the hcp Ru(0001)/CsCl-type OsAl(110) interface (bottom layer first, 10 lower to 5 upper surface cells, strain at most 2.4%, close-packed rows parallel) was studied in r²SCAN (remark: an idealized interface), where its interlayer distance, lower Ru to upper OsAl equals 2.23 Å, its shortest cross-interface Ru-Al distance, bottom Ru to top OsAl equals 2.62 Å and its shortest cross-interface Ru-Os distance, bottom Ru to top OsAl equals 2.56 Å.